First-principles data

amorphous Ga-Zn oxide (Ga:Zn = 1:5), O atom (bonded to 1 Ga and 2 Zn; to 1 Ga and 3 Zn without the defect; 3.06 Å from the defect) at an O vacancy with one H 2.8 Å away (charge -1; as H on metal; the missing O was bonded to 1 Ga and 2 Zn; the metals nearest to the vacant site are Zn at 1.5 Å, Ga at 1.6 Å, Zn at 1.9 Å, Zn at 3.2 Å and Zn at 3.5 Å); DFT-r2SCAN (remark: not checked against measurements; a learned potential made the glass; metals trap two of the electrons, and in HSE06 such forms are almost never as stable as charge +1; without the cell's charged background, about 0.2 eV higher per unit of positive charge; with the core hole its sign may differ); initial-state contribution to the O 1s binding energy shift from the average over O atoms in the defect-free film -0.17 eV; defect-induced initial-state shift in the O 1s binding energy of the same atom -0.35 eV
amorphous 4:1:1 indium-gallium-zinc oxide, In atom (bonded to 5 O at 2.06 to 2.47 Å), quenched, defect-free, sample ID 5; r2SCAN with semicore states (remark: such values missed their lab check, which had only other elements; a learned potential made the glass); ¹¹⁵In quadrupolar coupling constant C_Q 314 MHz